compound; symmetry; system; method; remark; result; observed
K3Cl2Br; P-3m1; -; DFT-PBE; -; "ρ 2.480 g/cc; nearest-neighbor distance averaged over all atoms 3.332 angstrom; lattice parameter a 5.470 angstrom; lattice parameter c 6.927 angstrom; first-shell ⟨d⟩ at the K site 3.574 angstrom"; -
ordered Ta0.75Nb0.25C; C2/m; +3% (001) biaxial strain; PET-OMAD-S (machine-learned potential); -; V/N 11.4 A^3/atom; -
Sb2FeAlO6; C2/m; -; LAK; doubtful; maximum local spin moment 2.383 μ_B; -
yttrium cadmium sulfide Y2CdS4; Fd-3m; external pressure of 1.5 GPa; DFT (LDA); -; "lattice parameter a 10.94 angstrom; ρ 4.244 g/cc; nearest-neighbor distance averaged over all atoms 2.536 angstrom; ⟨d⟩ from the S site to its 4 NNs 2.624 angstrom"; Y2CdS4 (spinel, Fd-3m) at ambient pressure: a = 11.172 Å, density = 3.94 g/cm³ (X-ray density)